{"compound": "HfGeO4", "space_group": "#65", "method": "r2SCANh", "calculated band-gap energy [eV]": 3.20}
{"compound": "AgMnS2", "space_group": "P63/mmc", "method": "PBEsol+SOC", "total magnetic moment per atom [Bohr magnetons per atom]": 0.52}
{"compound": "CuAg2F4", "space_group": "#64", "system": "+1% (001) biaxial strain, out-of-plane dimension fixed", "method": "HSE", "total magnetic moment per atom [Bohr magnetons per atom]": 0.14}
{"compound": "monoclinic benzene (C6H6)", "system": "at p = 1 GPa", "method": "rVV10", "remark": "doubtful", "harmonic average of the effective mass of holes over crystal directions [mₑ]": 2.201}
{"compound": "SiTe2", "space_group": "#140", "system": "at p = 4.5 GPa", "method": "WC", "calculated band-gap energy [eV]": 0.00}
{"compound": "TaSnTiS6", "space_group": "#146", "system": "(0001)-plane biaxial strain: +1.6%", "method": "HSE06+D3(BJ)", "electronic DOS in a window of about ±0.2 eV centered on the Fermi energy [states/eV per atom]": 0.154, "E(ε) − E(0) [meV/atom]": 5.387, "avg. in-plane stress (+ = tension) [GPa]": 2.649}
{"compound": "Cd3Se2S", "space_group": "#6", "method": "PET-OMAD-S (machine-learned potential)", "E_f [eV/atom]": -0.58}
{"compound": "Ir2Pd3PtFe2", "space_group": "#47", "method": "r²SCAN", "V/N [Å³ per atom]": 14.3}